{"compound": "4H-SiC", "space_group": "P63mc", "system": "O on C's site next to S on C's site, 4H polytype, charge +1, spin 1/2, on the hexagonal site of C and the hexagonal site of C, about C1 symmetry, nucleus: C with 4 Si at 1.88 to 1.89 Å, 4.73 Å from the atom with the most spin", "method": "DD-PBE0 on HSE06 geometries", "remark": "probably depends on the cell's size; sensitive to the k-mesh; rough, as it's sensitive to the k-mesh", "isotropic ¹³C hyperfine coupling a [MHz]": 36.1, "axial ¹³C hyperfine coupling b (A∥ = a + 2b) [MHz]": 0.32}
{"compound": "N vacancy near the Si3N4/GaN interface, polar faces of GaN", "system": "6.0 Å into the GaN from interface 2, the N face, (000-1), of GaN against Si3N4, at a site bonded to 4 Ga", "method": "r2SCAN", "remark": "one site in one model; the same calculation in HSE06 missed its lab check", "effective correlation energy U (charge +2) [eV]": 0.02, "effective correlation energy U (charge +1) [eV]": 2.39, "effective correlation energy U (charge 0) [eV]": 0.17}